Computed values

Within HSE06+D3(BJ), Sb2AsS2 [C2/m] (at 1 GPa) is found to have a theoretical min. direct gap of 0.475 eV.
Within HISS+SOC, CuRh2Ta [Fm-3m] is found to have a theoretical band gap of 0.00 eV.
TiSi3C4 [P-4m2] was studied in DFT (PBEsol), where its c13 equals 138.8 GPa, its c33 equals 343.8 GPa, its c44 equals 74.74 GPa, its Poisson's ratio from the Hill-averaged bulk and shear moduli equals 0.300, its polycrystalline longitudinal elastic wave velocity vl equals 9.855 km s⁻¹ and its aggregate shear-wave velocity VS equals 5.265 km s⁻¹.
Within DFT-LDA, Ca4RbKCs2Sb4 [I4mm] is found to have a V/N of 38.4 Å³ per atom.